Relaxed structures from a DFT study of Ni(dmap)2 adsorbed on Ni/Si-terminated NiSi(111) precovered with 2.6 H per nm²

They can include metastable forms and reference structures, such as a clean host or a free molecule. Learned potentials proposed many of the starting structures, and made any amorphous part.

A slab (C10H28N2Ni57O2Si64), relaxed in rev-vdW-DF2 with the first 68 atoms held:
163
Lattice="12.7812 0 0 -2.3901 12.0786 0 0 0 27.5" pbc="T T F"
Si 12.391 1.375 6
Si 5.402 4.395 6
Si 11.195 7.415 6
Si 4.207 10.434 6
Ni 7.761 0.351 6.214
Ni 0.773 3.371 6.214
Ni 6.566 6.391 6.214
Ni -0.422 9.41 6.214
Si 2.795 2.331 6.349
Si 8.588 5.351 6.349
Si 1.6 8.37 6.349
Si 7.393 11.39 6.349
Si 8.068 2.721 6.425
Si 1.08 5.741 6.425
Si 6.873 8.76 6.425
Si -0.115 11.78 6.425
Ni 10.09 1.681 6.56
Ni 3.102 4.701 6.56
Ni 8.895 7.721 6.56
Ni 1.907 10.74 6.56
Si 5.46 0.657 6.774
Si 11.253 3.677 6.774
Si 4.265 6.697 6.774
Si 10.058 9.716 6.774
Ni 4.741 2.824 7.511
Ni 10.534 5.844 7.511
Ni 3.546 8.863 7.511
Ni 9.339 11.883 7.511
Ni 1.213 1.257 7.78
Ni 7.007 4.277 7.78
Ni 0.018 7.296 7.78
Ni 5.811 10.316 7.78
Si 7.483 0.404 8.517
Si 0.494 3.424 8.517
Si 6.288 6.443 8.517
Si -0.701 9.463 8.517
Ni 8.646 2.4 8.731
Ni 1.658 5.42 8.731
Ni 7.451 8.439 8.731
Ni 0.463 11.459 8.731
Si 10.668 1.36 8.866
Si 3.16 1.75 8.942
Si 3.68 4.379 8.866
Si 8.953 4.77 8.942
Si 9.473 7.399 8.866
Si 1.965 7.789 8.942
Si 2.485 10.419 8.866
Si 7.758 10.809 8.942
Ni 5.182 0.71 9.077
Ni 10.975 3.73 9.077
Ni 3.987 6.749 9.077
Ni 9.78 9.769 9.077
Si 6.345 2.706 9.291
Si -0.643 5.725 9.291
Si 5.15 8.745 9.291
Si -1.838 11.765 9.291
Ni -0.167 1.853 10.028
Ni 5.627 4.873 10.028
Ni -1.362 7.892 10.028
Ni 4.432 10.912 10.028
Ni 9.087 0.286 10.296
Ni 2.099 3.305 10.296
Ni 7.892 6.325 10.296
Ni 0.903 9.345 10.296
Si 8.368 2.453 11.033
Si 1.38 5.472 11.033
Si 7.173 8.492 11.033
Si 0.185 11.512 11.033
Ni 3.732 1.435 11.245
Ni 8.328 10.515 11.206
Ni 9.512 4.468 11.262
Ni 2.522 7.497 11.295
Si 5.737 0.369 11.401
Si 11.511 3.38 11.443
Si 4.53 6.399 11.427
Si 10.313 9.425 11.432
Si 2.825 9.87 11.441
Si 11.029 0.78 11.461
Ni 6.041 2.729 11.542
Si 4.035 3.802 11.476
Ni -0.95 5.752 11.549
Si 9.815 6.835 11.488
Ni 4.852 8.78 11.578
Ni -2.127 11.794 11.578
Si 1.457 1.701 11.736
Si 6.065 10.751 11.711
Si 7.233 4.717 11.76
Si 0.228 7.751 11.757
Ni 6.5 6.886 12.537
Ni 7.618 0.862 12.641
Ni -0.506 9.941 12.569
Ni 0.646 3.88 12.652
Ni 2.921 5.332 12.848
Ni 9.929 2.304 12.864
Ni 8.698 8.401 12.88
Ni 1.81 11.414 12.901
Si 3.399 1.37 13.639
Ni 3.274 9.421 13.628
Ni 11.486 0.366 13.68
Ni 4.533 3.438 13.698
Si 9.162 4.373 13.66
Ni 10.322 6.441 13.682
Si 2.112 7.368 13.678
Si 6.574 2.486 13.835
Ni 5.671 10.429 13.842
Ni 1.06 1.534 13.886
Ni 6.838 4.684 13.938
Si -0.405 5.492 13.851
Ni -0.193 7.705 13.93
Si 5.156 8.223 13.882
Si -1.725 11.382 13.93
Si 4.871 5.793 14.009
Si 10.643 8.837 13.971
Si 9.267 0.365 14.105
Si 11.873 2.681 14.072
Si 3.788 11.701 14.087
Si 8.099 10.301 14.187
Si 2.285 3.553 14.276
Si 8.097 6.63 14.277
Si 1.079 9.647 14.254
H 11.697 3.259 15.459
H 2.041 3.83 15.742
H 7.851 6.974 15.731
H 0.794 9.948 15.709
O 6.597 0.092 15.79
H 9.655 2.198 15.937
O 7.713 10.369 16.003
Ni 6.037 11.424 16.027
H 1.402 11.986 16.202
H 11.311 0.59 16.289
H 4.845 8.381 16.298
H 3.173 9.884 16.367
H 10.562 10.551 16.518
H 4.474 1.495 16.657
C 4.427 0.431 16.93
C 9.433 2.14 17.009
H 9.78 9.026 17.015
C 3.432 11.919 17.001
H 8.393 2.469 17.159
C 9.857 10.102 17.231
C 8.49 10.758 17.172
C 10.932 0.205 17.251
C 5.095 8.598 17.343
C 3.479 10.422 17.28
N 9.578 0.756 17.499
H 10.111 2.832 17.548
H 6.157 8.359 17.499
N 4.86 10.021 17.627
H 6.387 0.375 17.787
H 3.95 0.346 17.919
H 11.638 0.53 18.043
H 4.474 7.948 17.994
H 7.891 10.376 18.021
H 2.77 10.144 18.087
H 10.273 10.221 18.245
C 9.334 0.788 18.948
H 8.299 1.098 19.149
C 5.064 10.219 19.068
H 6.101 9.978 19.336
H 10.013 1.517 19.435
H 4.85 11.253 19.356
H 7.119 11.883 19.396
H 4.395 9.55 19.647

A slab (C10H28N2Ni57O2Si64), relaxed in rev-vdW-DF2 with the first 68 atoms held:
163
Lattice="12.7812 0 0 -2.3901 12.0786 0 0 0 27.5" pbc="T T F"
Si 12.391 1.375 6
Si 5.402 4.395 6
Si 11.195 7.415 6
Si 4.207 10.434 6
Ni 7.761 0.351 6.214
Ni 0.773 3.371 6.214
Ni 6.566 6.391 6.214
Ni -0.422 9.41 6.214
Si 2.795 2.331 6.349
Si 8.588 5.351 6.349
Si 1.6 8.37 6.349
Si 7.393 11.39 6.349
Si 8.068 2.721 6.425
Si 1.08 5.741 6.425
Si 6.873 8.76 6.425
Si -0.115 11.78 6.425
Ni 10.09 1.681 6.56
Ni 3.102 4.701 6.56
Ni 8.895 7.721 6.56
Ni 1.907 10.74 6.56
Si 5.46 0.657 6.774
Si 11.253 3.677 6.774
Si 4.265 6.697 6.774
Si 10.058 9.716 6.774
Ni 4.741 2.824 7.511
Ni 10.534 5.844 7.511
Ni 3.546 8.863 7.511
Ni 9.339 11.883 7.511
Ni 1.213 1.257 7.78
Ni 7.007 4.277 7.78
Ni 0.018 7.296 7.78
Ni 5.811 10.316 7.78
Si 7.483 0.404 8.517
Si 0.494 3.424 8.517
Si 6.288 6.443 8.517
Si -0.701 9.463 8.517
Ni 8.646 2.4 8.731
Ni 1.658 5.42 8.731
Ni 7.451 8.439 8.731
Ni 0.463 11.459 8.731
Si 10.668 1.36 8.866
Si 3.16 1.75 8.942
Si 3.68 4.379 8.866
Si 8.953 4.77 8.942
Si 9.473 7.399 8.866
Si 1.965 7.789 8.942
Si 2.485 10.419 8.866
Si 7.758 10.809 8.942
Ni 5.182 0.71 9.077
Ni 10.975 3.73 9.077
Ni 3.987 6.749 9.077
Ni 9.78 9.769 9.077
Si 6.345 2.706 9.291
Si -0.643 5.725 9.291
Si 5.15 8.745 9.291
Si -1.838 11.765 9.291
Ni -0.167 1.853 10.028
Ni 5.627 4.873 10.028
Ni -1.362 7.892 10.028
Ni 4.432 10.912 10.028
Ni 9.087 0.286 10.296
Ni 2.099 3.305 10.296
Ni 7.892 6.325 10.296
Ni 0.903 9.345 10.296
Si 8.368 2.453 11.033
Si 1.38 5.472 11.033
Si 7.173 8.492 11.033
Si 0.185 11.512 11.033
Ni 9.534 4.455 11.231
Ni 8.306 10.499 11.246
Ni 3.745 1.443 11.267
Ni 2.526 7.49 11.285
Si 5.767 0.394 11.401
Si 11.537 3.383 11.443
Si 4.527 6.386 11.431
Si 10.337 9.435 11.42
Si 2.841 9.856 11.424
Si 11.017 0.789 11.466
Si 4.042 3.794 11.486
Ni -0.939 5.753 11.544
Si 9.834 6.823 11.463
Ni 4.848 8.76 11.549
Ni 6.065 2.755 11.563
Ni -2.127 11.808 11.598
Si 1.462 1.708 11.745
Si 7.253 4.728 11.711
Si 0.234 7.753 11.76
Si 6.006 10.795 11.88
Ni 6.486 6.906 12.534
Ni 7.655 0.95 12.615
Ni -0.505 9.947 12.567
Ni 0.662 3.883 12.664
Ni 8.733 8.37 12.831
Ni 1.778 11.388 12.828
Ni 9.94 2.341 12.869
Ni 2.929 5.327 12.851
Si 9.182 4.401 13.604
Ni 3.289 9.446 13.624
Si 8.025 10.421 13.62
Ni 11.473 0.412 13.701
Si 3.433 1.361 13.664
Ni 4.553 3.423 13.722
Ni 10.336 6.468 13.671
Si 2.132 7.383 13.673
Ni 6.817 4.638 13.834
Si -0.4 5.506 13.845
Ni 1.072 1.518 13.9
Ni -0.179 7.719 13.93
Si 5.176 8.272 13.857
Si 3.757 11.785 13.931
Si 4.873 5.789 14.016
Si 10.652 8.864 14.009
Si -1.768 11.357 13.981
Si 6.538 2.374 14.121
Si 11.89 2.707 14.098
Ni 5.696 10.525 14.141
Si 8.092 6.582 14.216
Si 9.263 0.586 14.26
Si 2.305 3.546 14.286
Si 1.085 9.662 14.253
H 11.692 3.281 15.482
H 2.049 3.83 15.747
H 7.864 6.822 15.685
H 0.815 9.991 15.701
O 7.062 2.107 15.797
H 7.552 4.104 15.903
Ni 7.738 0.268 15.976
H 9.521 2.861 16.192
O 6.195 10.702 16.207
H 2.224 11.622 16.203
H 3.695 9.846 16.441
H 5.478 7.972 16.453
C 7.485 3.249 16.613
H 10.614 1.001 16.845
C 8.917 3.05 17.095
H 5.473 3.843 17.056
H 7.096 8.391 17.075
H 4.782 1.026 17.177
C 2.51 12.012 17.187
C 6.017 8.499 17.255
C 5.65 9.971 17.313
C 4.151 10.213 17.377
H 9.279 4.02 17.509
N 3.914 11.673 17.476
C 6.398 3.614 17.606
C 10.477 1.366 17.872
H 1.833 11.577 17.948
N 9.142 1.947 18.032
H 11.285 2.095 18.1
H 6.696 4.518 18.162
H 5.771 8.01 18.211
H 3.678 9.684 18.229
H 6.127 10.391 18.223
H 6.18 2.818 18.327
H 10.584 0.508 18.554
C 6.616 0.042 18.845
H 6.386 1.105 18.944
H 5.288 11.98 19.067
C 8.964 2.378 19.416
H 7.966 2.803 19.572
H 3.614 11.557 19.576
H 9.714 3.15 19.702
H 9.086 1.521 20.095

A slab (C10H28N2Ni57O2Si64), relaxed in rev-vdW-DF2 with the first 68 atoms held:
163
Lattice="12.7812 0 0 -2.3901 12.0786 0 0 0 27.5" pbc="T T F"
Si 12.391 1.375 6
Si 5.402 4.395 6
Si 11.195 7.415 6
Si 4.207 10.434 6
Ni 7.761 0.351 6.214
Ni 0.773 3.371 6.214
Ni 6.566 6.391 6.214
Ni -0.422 9.41 6.214
Si 2.795 2.331 6.349
Si 8.588 5.351 6.349
Si 1.6 8.37 6.349
Si 7.393 11.39 6.349
Si 8.068 2.721 6.425
Si 1.08 5.741 6.425
Si 6.873 8.76 6.425
Si -0.115 11.78 6.425
Ni 10.09 1.681 6.56
Ni 3.102 4.701 6.56
Ni 8.895 7.721 6.56
Ni 1.907 10.74 6.56
Si 5.46 0.657 6.774
Si 11.253 3.677 6.774
Si 4.265 6.697 6.774
Si 10.058 9.716 6.774
Ni 4.741 2.824 7.511
Ni 10.534 5.844 7.511
Ni 3.546 8.863 7.511
Ni 9.339 11.883 7.511
Ni 1.213 1.257 7.78
Ni 7.007 4.277 7.78
Ni 0.018 7.296 7.78
Ni 5.811 10.316 7.78
Si 7.483 0.404 8.517
Si 0.494 3.424 8.517
Si 6.288 6.443 8.517
Si -0.701 9.463 8.517
Ni 8.646 2.4 8.731
Ni 1.658 5.42 8.731
Ni 7.451 8.439 8.731
Ni 0.463 11.459 8.731
Si 10.668 1.36 8.866
Si 3.16 1.75 8.942
Si 3.68 4.379 8.866
Si 8.953 4.77 8.942
Si 9.473 7.399 8.866
Si 1.965 7.789 8.942
Si 2.485 10.419 8.866
Si 7.758 10.809 8.942
Ni 5.182 0.71 9.077
Ni 10.975 3.73 9.077
Ni 3.987 6.749 9.077
Ni 9.78 9.769 9.077
Si 6.345 2.706 9.291
Si -0.643 5.725 9.291
Si 5.15 8.745 9.291
Si -1.838 11.765 9.291
Ni -0.167 1.853 10.028
Ni 5.627 4.873 10.028
Ni -1.362 7.892 10.028
Ni 4.432 10.912 10.028
Ni 9.087 0.286 10.296
Ni 2.099 3.305 10.296
Ni 7.892 6.325 10.296
Ni 0.903 9.345 10.296
Si 8.368 2.453 11.033
Si 1.38 5.472 11.033
Si 7.173 8.492 11.033
Si 0.185 11.512 11.033
Ni 8.325 10.509 11.202
Ni 3.721 1.442 11.275
Ni 9.522 4.467 11.255
Ni 2.522 7.496 11.271
Si 5.724 0.361 11.406
Si 11.536 3.383 11.43
Si 4.034 3.811 11.439
Si 4.525 6.407 11.421
Si 10.313 9.428 11.434
Si 11.025 0.777 11.487
Ni 6.043 2.724 11.539
Si 9.815 6.844 11.492
Ni 4.831 8.773 11.533
Si 2.821 9.869 11.459
Ni -0.937 5.763 11.589
Ni -2.135 11.793 11.576
Si 7.244 4.714 11.743
Si 6.065 10.744 11.715
Si 1.427 1.714 11.762
Si 0.238 7.753 11.754
Ni 7.615 0.873 12.628
Ni 0.706 3.897 12.581
Ni 6.437 6.892 12.628
Ni -0.498 9.933 12.575
Ni 2.954 5.342 12.838
Ni 9.926 2.334 12.857
Ni 8.7 8.425 12.898
Ni 1.789 11.406 12.917
Ni 4.528 3.408 13.631
Si 9.152 4.402 13.646
Ni 3.31 9.436 13.644
Ni 11.501 0.411 13.717
Si 3.362 1.361 13.656
Ni 10.286 6.464 13.695
Si 2.169 7.359 13.668
Si 6.549 2.466 13.839
Si 5.314 8.428 13.804
Ni 1.042 1.593 13.937
Ni 6.84 4.658 13.904
Ni -0.173 7.587 13.916
Ni 5.662 10.605 13.853
Si -1.697 11.415 13.916
Si 11.896 2.799 13.986
Si -0.56 5.329 13.959
Si 10.684 8.816 13.957
Si 9.275 0.46 14.135
Si 4.835 5.722 14.124
Si 3.74 11.766 14.116
Si 1.088 9.574 14.246
Si 8.054 10.341 14.174
Si 2.315 3.598 14.271
Si 8.069 6.644 14.288
H 4.625 6.202 15.544
H 2.072 3.912 15.728
H 0.794 9.84 15.706
O 6.561 0.167 15.821
H 7.827 6.954 15.751
H 9.914 2.262 15.982
O 7.667 10.412 15.993
Ni 6.026 11.53 16.053
H 1.369 11.97 16.209
H 11.412 0.552 16.337
H 4.888 8.496 16.264
H 3.177 9.938 16.374
H 10.511 10.425 16.488
H 4.387 1.503 16.659
C 4.371 0.44 16.939
C 9.642 2.202 17.042
H 9.657 8.936 16.977
C 3.393 11.971 17.023
H 8.626 2.608 17.159
C 9.793 10.004 17.206
C 8.461 10.73 17.167
C 10.988 0.17 17.28
C 5.122 8.685 17.319
C 3.472 10.474 17.292
N 9.665 0.801 17.505
H 6.185 8.457 17.484
H 10.349 2.828 17.623
N 4.859 10.096 17.637
H 6.324 0.437 17.82
H 3.888 0.346 17.924
H 4.502 8.009 17.942
H 7.845 10.362 18.01
H 11.691 0.436 18.096
H 2.768 10.175 18.095
H 10.227 10.088 18.215
C 9.372 0.82 18.945
H 8.347 1.178 19.114
C 5.05 10.27 19.083
H 6.085 10.027 19.358
H 4.829 11.299 19.387
H 7.089 11.9 19.377
H 10.069 1.504 19.472
H 4.378 9.588 19.644

A slab (C10H28N2Ni57O2Si64), relaxed in rev-vdW-DF2 with the first 68 atoms held:
163
Lattice="12.7812 0 0 -2.3901 12.0786 0 0 0 27.5" pbc="T T F"
Si 12.391 1.375 6
Si 5.402 4.395 6
Si 11.195 7.415 6
Si 4.207 10.434 6
Ni 7.761 0.351 6.214
Ni 0.773 3.371 6.214
Ni 6.566 6.391 6.214
Ni -0.422 9.41 6.214
Si 2.795 2.331 6.349
Si 8.588 5.351 6.349
Si 1.6 8.37 6.349
Si 7.393 11.39 6.349
Si 8.068 2.721 6.425
Si 1.08 5.741 6.425
Si 6.873 8.76 6.425
Si -0.115 11.78 6.425
Ni 10.09 1.681 6.56
Ni 3.102 4.701 6.56
Ni 8.895 7.721 6.56
Ni 1.907 10.74 6.56
Si 5.46 0.657 6.774
Si 11.253 3.677 6.774
Si 4.265 6.697 6.774
Si 10.058 9.716 6.774
Ni 4.741 2.824 7.511
Ni 10.534 5.844 7.511
Ni 3.546 8.863 7.511
Ni 9.339 11.883 7.511
Ni 1.213 1.257 7.78
Ni 7.007 4.277 7.78
Ni 0.018 7.296 7.78
Ni 5.811 10.316 7.78
Si 7.483 0.404 8.517
Si 0.494 3.424 8.517
Si 6.288 6.443 8.517
Si -0.701 9.463 8.517
Ni 8.646 2.4 8.731
Ni 1.658 5.42 8.731
Ni 7.451 8.439 8.731
Ni 0.463 11.459 8.731
Si 10.668 1.36 8.866
Si 3.16 1.75 8.942
Si 3.68 4.379 8.866
Si 8.953 4.77 8.942
Si 9.473 7.399 8.866
Si 1.965 7.789 8.942
Si 2.485 10.419 8.866
Si 7.758 10.809 8.942
Ni 5.182 0.71 9.077
Ni 10.975 3.73 9.077
Ni 3.987 6.749 9.077
Ni 9.78 9.769 9.077
Si 6.345 2.706 9.291
Si -0.643 5.725 9.291
Si 5.15 8.745 9.291
Si -1.838 11.765 9.291
Ni -0.167 1.853 10.028
Ni 5.627 4.873 10.028
Ni -1.362 7.892 10.028
Ni 4.432 10.912 10.028
Ni 9.087 0.286 10.296
Ni 2.099 3.305 10.296
Ni 7.892 6.325 10.296
Ni 0.903 9.345 10.296
Si 8.368 2.453 11.033
Si 1.38 5.472 11.033
Si 7.173 8.492 11.033
Si 0.185 11.512 11.033
Ni 9.548 4.457 11.217
Ni 8.302 10.497 11.247
Ni 3.737 1.452 11.305
Ni 2.526 7.486 11.259
Si 5.757 0.381 11.408
Si 11.564 3.39 11.429
Si 4.042 3.8 11.439
Si 4.524 6.396 11.433
Si 10.333 9.435 11.424
Si 2.841 9.847 11.442
Si 11.018 0.784 11.49
Si 9.834 6.832 11.467
Ni 4.835 8.754 11.513
Ni 6.073 2.746 11.568
Ni -0.925 5.766 11.584
Ni -2.132 11.806 11.598
Si 7.269 4.719 11.692
Si 1.434 1.719 11.768
Si 0.247 7.755 11.76
Si 6.002 10.794 11.872
Ni 7.669 0.931 12.605
Ni 0.722 3.9 12.587
Ni 6.429 6.912 12.633
Ni -0.503 9.935 12.573
Ni 9.941 2.366 12.846
Ni 2.957 5.329 12.836
Ni 8.725 8.388 12.845
Ni 1.753 11.366 12.832
Ni 4.532 3.375 13.649
Si 9.185 4.422 13.575
Ni 3.322 9.453 13.647
Si 8.044 10.475 13.625
Ni 11.492 0.471 13.746
Si 3.38 1.333 13.684
Ni 10.3 6.489 13.681
Si 2.177 7.367 13.665
Ni 6.822 4.567 13.802
Si 5.359 8.527 13.761
Ni 1.049 1.576 13.945
Ni -0.172 7.611 13.919
Si 3.706 11.837 13.945
Si 11.911 2.832 14.008
Si -0.545 5.351 13.955
Si 10.678 8.852 14.004
Si -1.744 11.385 13.969
Si 6.44 2.287 14.145
Si 4.855 5.683 14.09
Ni 5.718 10.719 14.143
Si 8.07 6.572 14.224
Si 9.284 0.684 14.283
Si 2.326 3.588 14.279
Si 1.093 9.588 14.251
H 4.66 6.236 15.485
H 2.063 3.912 15.73
H 7.845 6.757 15.701
H 0.815 9.892 15.704
O 7.025 2.141 15.816
H 7.388 4.172 15.834
Ni 7.831 0.37 16.039
H 9.442 3.085 16.127
O 6.344 10.846 16.241
H 2.343 11.542 16.28
H 5.745 8.114 16.402
H 3.889 9.866 16.506
C 7.389 3.338 16.575
H 10.667 1.315 16.796
C 8.84 3.251 17.036
H 5.351 3.819 17.041
H 7.351 8.561 17.035
H 4.841 0.977 17.218
C 6.27 8.622 17.225
C 5.851 10.076 17.342
C 2.623 11.971 17.25
H 9.139 4.251 17.428
C 4.345 10.256 17.433
N 4.046 11.705 17.526
C 6.3 3.667 17.578
C 10.523 1.695 17.817
N 9.152 2.183 17.988
H 11.279 2.487 18.012
H 1.98 11.522 18.031
H 6.549 4.605 18.101
H 6.047 8.081 18.158
H 6.148 2.88 18.326
H 3.909 9.713 18.296
H 6.327 10.487 18.256
H 10.704 0.864 18.516
C 6.749 0.106 18.884
H 6.478 1.161 18.969
H 7.819 0.011 19.09
C 8.964 2.622 19.368
H 7.942 2.981 19.533
H 9.663 3.447 19.632
H 3.783 11.608 19.634
H 9.153 1.785 20.056

A slab (C10H28N2Ni57O2Si64, net moment 0.4 μB), relaxed in rev-vdW-DF2 with the first 68 atoms held:
163
Lattice="12.7812 0 0 -2.3901 12.0786 0 0 0 27.5" pbc="T T F"
Si 12.391 1.375 6
Si 5.402 4.395 6
Si 11.195 7.415 6
Si 4.207 10.434 6
Ni 7.761 0.351 6.214
Ni 0.773 3.371 6.214
Ni 6.566 6.391 6.214
Ni -0.422 9.41 6.214
Si 2.795 2.331 6.349
Si 8.588 5.351 6.349
Si 1.6 8.37 6.349
Si 7.393 11.39 6.349
Si 8.068 2.721 6.425
Si 1.08 5.741 6.425
Si 6.873 8.76 6.425
Si -0.115 11.78 6.425
Ni 10.09 1.681 6.56
Ni 3.102 4.701 6.56
Ni 8.895 7.721 6.56
Ni 1.907 10.74 6.56
Si 5.46 0.657 6.774
Si 11.253 3.677 6.774
Si 4.265 6.697 6.774
Si 10.058 9.716 6.774
Ni 4.741 2.824 7.511
Ni 10.534 5.844 7.511
Ni 3.546 8.863 7.511
Ni 9.339 11.883 7.511
Ni 1.213 1.257 7.78
Ni 7.007 4.277 7.78
Ni 0.018 7.296 7.78
Ni 5.811 10.316 7.78
Si 7.483 0.404 8.517
Si 0.494 3.424 8.517
Si 6.288 6.443 8.517
Si -0.701 9.463 8.517
Ni 8.646 2.4 8.731
Ni 1.658 5.42 8.731
Ni 7.451 8.439 8.731
Ni 0.463 11.459 8.731
Si 10.668 1.36 8.866
Si 3.16 1.75 8.942
Si 3.68 4.379 8.866
Si 8.953 4.77 8.942
Si 9.473 7.399 8.866
Si 1.965 7.789 8.942
Si 2.485 10.419 8.866
Si 7.758 10.809 8.942
Ni 5.182 0.71 9.077
Ni 10.975 3.73 9.077
Ni 3.987 6.749 9.077
Ni 9.78 9.769 9.077
Si 6.345 2.706 9.291
Si -0.643 5.725 9.291
Si 5.15 8.745 9.291
Si -1.838 11.765 9.291
Ni -0.167 1.853 10.028
Ni 5.627 4.873 10.028
Ni -1.362 7.892 10.028
Ni 4.432 10.912 10.028
Ni 9.087 0.286 10.296
Ni 2.099 3.305 10.296
Ni 7.892 6.325 10.296
Ni 0.903 9.345 10.296
Si 8.368 2.453 11.033
Si 1.38 5.472 11.033
Si 7.173 8.492 11.033
Si 0.185 11.512 11.033
Ni 3.723 1.444 11.261
Ni 9.515 4.464 11.265
Ni 2.528 7.483 11.266
Ni 8.32 10.504 11.265
Si 5.746 0.374 11.425
Si 11.535 3.39 11.429
Si 4.548 6.408 11.432
Si 10.34 9.429 11.427
Si 11.022 0.79 11.465
Si 4.035 3.808 11.466
Si 9.829 6.827 11.465
Si 2.842 9.849 11.455
Ni 6.056 2.744 11.585
Ni -0.932 5.761 11.586
Ni 4.863 8.781 11.583
Ni -2.129 11.802 11.583
Si 1.437 1.717 11.758
Si 7.229 4.737 11.762
Si 0.24 7.756 11.762
Si 6.034 10.777 11.759
Ni 7.687 0.882 12.575
Ni 0.695 3.899 12.575
Ni 6.491 6.918 12.576
Ni -0.498 9.938 12.573
Ni 9.928 2.344 12.838
Ni 2.941 5.36 12.841
Ni 8.732 8.381 12.834
Ni 1.747 11.402 12.831
Ni 11.48 0.426 13.679
Si 3.364 1.366 13.657
Ni 4.499 3.445 13.68
Si 9.155 4.39 13.664
Ni 10.29 6.465 13.679
Si 2.168 7.404 13.666
Ni 3.306 9.479 13.66
Si 7.958 10.427 13.664
Ni 1.018 1.573 13.919
Si 6.441 2.327 13.949
Ni 6.816 4.6 13.928
Ni -0.173 7.619 13.929
Si 5.248 8.362 13.947
Ni 5.62 10.637 13.923
Si -1.753 11.38 13.934
Si 11.869 2.799 14.004
Si -0.55 5.344 13.952
Si 4.881 5.819 14.011
Si 10.673 8.834 13.996
Si 3.689 11.861 13.987
Si 1.089 9.629 14.249
Si 9.261 0.575 14.269
Si 2.277 3.582 14.257
Si 8.069 6.617 14.268
H 8.992 0.884 15.721
H 2.005 3.855 15.71
H 7.803 6.934 15.719
H 0.874 9.939 15.711
H 3.198 9.909 16.463
H 2.302 7.918 16.564
H 2.864 0.137 16.766
H -1.035 10.823 16.824
H 1.144 5.799 17.113
H -1.118 9.068 17.154
H 1.859 1.521 17.293
H 2.911 5.622 17.253
H 4.783 10.131 17.254
H 3.639 1.619 17.352
C 3.696 10.308 17.355
H 3.496 11.384 17.433
C 2.778 0.95 17.504
C -1.356 10.065 17.545
C 2.156 7.627 17.633
C 2.026 6.113 17.689
H 10.336 10.162 17.702
H 4.318 7.899 18.024
O 0.994 8.242 18.144
C 3.327 8.146 18.45
N 3.178 9.632 18.568
H 1.903 5.776 18.731
Ni 1.268 9.954 18.67
N -0.647 10.253 18.836
C 2.801 0.407 18.936
H -1.772 12.073 19.018
O 1.55 11.679 19.16
H -1.036 8.265 19.406
C -0.804 11.658 19.352
H 3.257 7.728 19.467
H 2.853 1.278 19.623
H 4.978 9.929 19.652
C -1.192 9.273 19.807
C 3.899 10.142 19.754
H 3.73 11.222 19.829
H 10.512 9.458 19.961
H -0.81 11.595 20.449
H 3.512 9.651 20.655
H -0.662 9.372 20.762
